Simulation summary

IrAgZn4 (space group C2/m) by r2SCAN -> elastic constant (C46) -10.6 GPa
Cd₂Fe₂O₇ (space group Fd3̄m) by r2SCAN+U -> energy above hull 126 meV/atom, density 6.25 g/cm³
C₁₂H₁₄O₇ (space group P2₁) by r2SCAN+rVV10 shifted to the HSE06 gap -> refractive index at long wavelengths 1.62, electronic permittivity 2.62, refractive index at 589 nm 1.64, birefringence at long wavelengths 0.079, birefringence at 589 nm 0.084, Abbe number 54
In₄Mg₃Zr (space group I4/mmm) by r2SCAN -> elastic constant (C11) 100 GPa, elastic constant (C12) 35.4 GPa, elastic constant (C13) 47.3 GPa, elastic constant (C33) 93.3 GPa, elastic constant (C44) 14.9 GPa, elastic constant (C66) 42.5 GPa